{"formula": "Li2RuIn", "sg": "F-43m", "xc": "HSE", "calculated band gap [eV]": 0.00}
{"formula": "Mg7ZnO8", "sg": "Cmmm", "xc": "HSE", "calculated band gap [eV]": 5.42}
{"formula": "BaAu2B2", "sg": "I4/mmm", "case": "on the lattice of BaRh2B2", "xc": "OFR2", "calculated band gap [eV]": 0.00}
{"formula": "Ti2CN", "sg": "P63/mmc", "xc": "AM05", "calculated band gap [eV]": 0.00}
{"formula": "MgYRh4", "sg": "F-43m", "xc": "optB88-vdW", "calculated band gap [eV]": 0.00}
{"formula": "Al3TiRh4", "sg": "P4/mmm", "xc": "BEEF-vdW", "calculated band gap [eV]": 0.00}
{"formula": "LaTlSTe", "sg": "R3m", "xc": "evGW@r2SCAN", "calculated band gap [eV]": 3.06}
{"formula": "NH4Cl", "sg": "P-43m", "xc": "DD-r2SCANH", "calculated band gap [eV]": 8.47}
{"formula": "CuAt", "sg": "F-43m", "xc": "GGA-PBEsol", "calculated band gap [eV]": 0.00}
{"formula": "RuPt2RhAl2", "sg": "P-4m2", "xc": "HSE", "calculated band gap [eV]": 0.00}
{"formula": "HfTaNbC3", "sg": "P3m1", "case": "+2.4% biaxial strain in the (11-20) plane", "xc": "HSEsol+SOC", "calculated band gap [eV]": 0.00}
{"formula": "Cu4Hg2SiGeS8", "sg": "Pm", "xc": "HISS", "calculated band gap [eV]": 2.06}
{"formula": "CoTe5", "sg": "P2/m", "case": "at p = 2 GPa", "xc": "HSE", "calculated band gap [eV]": 0.00}
{"formula": "Rb2MgGeTe4", "sg": "I-42m", "xc": "HISS", "calculated band gap [eV]": 1.93}
{"formula": "Ag2B2TeS2Se", "sg": "C2", "case": "+1.2% biaxial strain in the (001) plane", "xc": "LDA+SOC", "calculated band gap [eV]": 1.02}
{"formula": "Pb3Sn2SeTe4", "sg": "I4mm", "case": "+2.4% [100] uniaxial strain", "xc": "MS-B86bl", "calculated band gap [eV]": 0.15}
{"formula": "InAl2N3", "sg": "P-3m1", "case": "at p = 1.5 GPa", "xc": "HSE", "calculated band gap [eV]": 3.88}
{"formula": "CaAuO2", "sg": "C2/m", "xc": "DSH", "calculated band gap [eV]": 2.51}
{"formula": "Pb2Sn2HgS5", "sg": "Cm", "case": "+1.5% biaxial strain in the (010) plane, other dimensions held", "xc": "HSE", "calculated band gap [eV]": 1.12}
{"formula": "CoSnF6", "sg": "R-3", "xc": "DD-r2SCANH", "calculated band gap [eV]": 6.64}
{"formula": "Rb5AuI4", "sg": "I4/mmm", "xc": "HISS", "calculated band gap [eV]": 3.55}
{"formula": "Ti2N2Se", "sg": "P-3m1", "case": "fixed Hf2N2Se cell", "xc": "HSE", "calculated band gap [eV]": 0.00}
{"formula": "HfOSe", "sg": "P4/nmm", "xc": "B1WC", "calculated band gap [eV]": 1.83}
{"formula": "PtCd5", "sg": "P-6m2", "xc": "HISS", "calculated band gap [eV]": 0.00}